[PW91] sodium metaniobate (NaNbO3) (No. 160), (0001)-plane biaxial strain: +1.5%, cell clamped out of plane: energy relative to the unstrained cell = 5.695 meV/atom, mean in-plane stress, positive in tension = 4.627 GPa
[PBE] α-CsCl (Pm-3m), +0.5% biaxial strain in the (001) plane: energy relative to the unstrained cell = 0.089 meV/atom, mean in-plane stress, positive in tension = 0.179 GPa
[GFN1-xTB (tight binding)] GeHfN8Si4 (No. 82), under uniaxial strain of +1% in the [001] direction: energy relative to the unstrained cell = 0.379 meV/atom, uniaxial stress, positive in tension = 1.092 GPa
[PBE] C3Ge2Si5 (No. 160), (0001) biaxial strain, ε = +2% (remark: doubtful): energy relative to the unstrained cell = 7.433 meV/atom
[LDA] SnGeS3Se (P1), +3% biaxial strain in the (001) plane, other dimensions held: energy relative to the unstrained cell = 5.423 meV/atom, mean in-plane stress, positive in tension = 1.076 GPa
[MACE-MPA-0 (machine-learned potential)] Te4TiZr, 2D sheet, biaxially strained in plane by +0.75%: energy relative to the unstrained cell = 0.807 meV/atom, mean in-plane stress, positive in tension = 0.386 N/m
[r2SCAN] Mg3Sr (No. 194), (0001) biaxial strain, ε = +1.5% (remark: doubtful): energy relative to the unstrained cell = 1.360 meV/atom
[PBE] GeO12Si4Sn (No. 5), (001) biaxial strain, ε = -2.4% (remark: doubtful: it includes the strain energy of another functional's geometry): energy relative to the unstrained cell = 8.855 meV/atom
[PBEsol] Ga4Na9 (No. 63), (001)-plane biaxial strain: +3%, cell clamped out of plane: energy relative to the unstrained cell = 6.235 meV/atom, mean in-plane stress, positive in tension = 1.191 GPa
[PBE] FeNbO6Pb2 (No. 123), (001) biaxial strain, ε = -2.4% (remark: not the ground state; doubtful): energy relative to the unstrained cell = 13.26 meV/atom
[MACE-MPA-0 (machine-learned potential)] GeS4Y2 (No. 119), under uniaxial strain of +1.5% in the [001] direction: energy relative to the unstrained cell = 1.960 meV/atom, uniaxial stress, positive in tension = 1.698 GPa
[PET-OMAD-S (machine-learned potential)] CdMgTe4Zn2 (No. 8), (001) biaxial strain, ε = +1.5%: energy relative to the unstrained cell = 2.453 meV/atom, mean in-plane stress, positive in tension = 0.844 GPa